| Crystal | Space group | Case | Theory | Remark | Result | measured |
|---|---|---|---|---|---|---|
| cyclo[C(CH)CCHCHCH] adsorbed on Si-terminated PtSi(011) (axes b < a < c) precovered with 15.8 Si per nm² | - | 1.58 nm² cell | rev-vdW-DF2 | this method missed its lab check on clean surfaces; the surface itself rearranges; the search may have missed a lower arrangement of the layer | formation energy with CH4(g) and H2(g) as reference states 6.83 eV; adsorption energy difference from the bare surface (positive if weaker) 0.17 eV | - |
| GaN(0001) with every outermost Ga singly capped (NH2:NH3 = 3:1) | - | etch step *Ga + *NH2 + HF(g) + H2O(g) → *Ga-F + H2O(g) + NH3(g) (HF turning NH2 into NH3, with H2O as the proton's relay), 1.05 nm² cell | RPBE//r2SCAN+rVV10 | not checked against measurements; the polar slab has an unscreened field | total adsorption energy of both molecules before reaction, negative if bound -0.46 eV; net reaction energy including product desorption, relative to the separated reactants -1.54 eV; reaction energy to the adsorbed products, referenced to the separated reactants, excluding desorption 1.09 eV | - |
| alpha-quartz silica | P3221 | substitutional Ga on the Si site next to substitutional S on the O site, charge +2, spin 1/2, about C1 symmetry, nucleus: Ga with 4 O at 1.74 to 2.01 Å, part of the defect, 3.6 Å from the atom with the most spin | r2SCAN on HSE06 geometries | the isotropic part lacks core polarization; in a test radical the isotropic part was over 25% off the all-electron value | gallium-69 contact hyperfine constant -4.20 MHz; ⁶⁹Ga anisotropic hyperfine parameter b (A∥ = a + 2b) 0.62 MHz | - |
| Sc substituting for Cu at the Σ5 (210)[001] symmetric tilt grain boundary in fcc Cu | - | one Sc atom per 0.14 nm² of boundary, pulled along its normal at 0 K with the lateral lattice held, 30-site bicrystal 3.6 Å across at its narrowest with boundaries 12 Å apart | RPBE | not checked against measurements | last normal stress before it first gives way 8.5 GPa | - |
| oxygen vacancy close to the interface between SiO2 and the polar faces of 4H-SiC (model 3) | - | 0.8 Å into the amorphous SiO2 from interface 1, the Si face, (0001), of 4H-SiC against SiO2, at a site bonded to 2 Si | HSE06 | one site in one model; shallow levels aren't counted | energetically favored charge state across the whole 4H-SiC bandgap 0.00 e | - |
| purple plague | Fm-3m | Ga solute, rich limits set by the pure elements or spontaneous vacancies, ignoring other compounds | r2SCAN | this method missed its lab check | equilibrium activation energy Q for diffusion via Al vacancies in the Au-rich limit, measured from its lowest-energy site 2.21 eV; equilibrium Ea for Al-vacancy-assisted diffusion from the ground-state site, Al-rich 3.49 eV | - |
| rutile titanium dioxide | - | substitutional Tc on the Ti site, charge -1, spin 1, about D2h symmetry, nucleus: O with 3 Ti at 1.93 to 1.99 Å, 5.39 Å from the atom with the most spin, mean of 4 alike | PBEsol on HSE06 geometries | - | ¹⁷O Fermi contact term -0.18 MHz; anisotropic ¹⁷O hyperfine coupling constant b (A∥ = a + 2b) -0.21 MHz; Voronoi spin population of the atom 0.003 electrons | - |
| amorphous oxide of Ga and Zn in the atomic ratio 2:1 | - | Zn atom (bonded to 4 O; 2.78 Å from the defect) at interstitial H (charge -1; as a hydroxyl; nearest metals Ga at 2.3 Å, Zn at 2.5 Å, Ga at 2.7 Å, Zn at 2.8 Å and Ga at 2.9 Å) | r2SCAN | not checked against measurements; a learned potential made the glass; metals trap two of the electrons; without the cell's charged background, about 0.2 eV higher per unit of positive charge; with the core hole its sign may differ | initial-state ΔBE(Zn 1s) vs. the Zn mean in the defect-free film 0.43 eV; initial-state Zn 1s core-level shift (CLS) from the same atom's binding energy in the pristine structure 0.26 eV | - |
| C5H5N/bare InAs(110) | - | coverage 0.64 per nm², intact | r2SCAN+rVV10 | - | d_min(N_ads-In_surf) 2.32 angstrom | - |
| amorphous oxide of Ga and Zn in the atomic ratio 1:1 | - | Ga atom (neighbours O at 1.83, 1.89 and 1.90 Å; H at 1.62 Å; nearest metal Zn at 2.85 Å; 1.62 Å from the defect) at an O vacancy holding one H (charge +1; as H on metal; the missing O was bonded to 2 Ga and 2 Zn; nearest metals Ga at 1.8 Å, Ga at 2.1 Å, Zn at 2.4 Å, Zn at 2.4 Å and Zn at 3.5 Å) | r2SCAN | such values missed their lab check; a learned potential made the glass | ⁷¹Ga quadrupole coupling constant (C_Q) 17.5 MHz; asymmetry parameter of the nuclear quadrupole interaction 0.67 | - |
| oxygen vacancy (V_O) in amorphous indium aluminum zinc oxide with In:Al:Zn = 3:1:2 | - | mean over sites, Fermi level at the conduction band minimum, against ½O2 | HISS | a learned potential made the glass; not checked against measurements; some of its traps are shallow in r2SCAN, and may ionise in a larger cell | E_form, charge state 0 4.01 eV | - |
| zinc-blende ZnSe | F-43m | Ag on Zn's site, in its lowest form at each charge | DD-r2SCAN | not checked against measurements | charge-state transition level (0/−) referenced to the VBM 0.53 eV; pressure coefficient of the energy separation from the VBM up to the (0/-1) level 3 meV/GPa; d[EC − ε(0/-1)]/dP 67 meV/GPa | ZnSe (F-43m): defect level above the valence band 430 meV (for Ag, acceptor) |
| pristine Pd(111) | - | O atom (in C5MoO5; bonded to C; O-C 1.14 Å) of reacted Mo(CO)6 (split into C5MoO5 (on Pd) and CO (on Pd)), coverage 0.95 per nm² | r2SCAN on r2SCAN+rVV10 geometries | other products may be lower | Bader charge on O in the ground state -1.10 e | - |
| β-Si3N4(10-10) surface, modified from bare by replacing 2 N with 3 O (3.0 nm⁻²) | - | recoil ejection of SiO from the surface, kick along the outward normal to the group SiO as a whole with ligands that it shared with its neighbours, which has 1 Si-N, 2 Si-O and 1 O-Si bonds to the surface and whose Si lies 1.04 Å below the highest atom, 1.32 nm² cell at 0 K, one trajectory after a recoil of 20.83 eV | r2SCAN molecular dynamics | - | m(SiO) within the atomic spheres at t = 83.52 fs 0.36 μ_B; m(SiO) within the atomic spheres at t = 108.26 fs 0.11 μ_B | - |
| tetragonal strontium titanate | - | substitutional Cd on the Ti site, charge -2, atom: Ti with 6 O at 1.80 to 2.01 Å, 3.9 Å from the defect | r2SCAN | - | ground-state Bader charge of Ti 2.27 e; change in Ti Bader charge relative to the perfect crystal -0.02 e | - |
| IGZO | P2/m | substitutional F on the O site next to substitutional Li on the Zn site, with its cations ordered, on the O site with 3 In + 1 Zn neighbours at a mean 2.12 Å, net spin 1 μB at charge +1 and 0 μB at charge 0, in a metastable form at charge +1 | HSE06 | from an extrapolated curve; such values missed their lab check | lattice relaxation energy in charge state +1, starting from the relaxed structure of charge state 0 0.88 eV; S (q = +1, from the q = 0 geometry) 26 | - |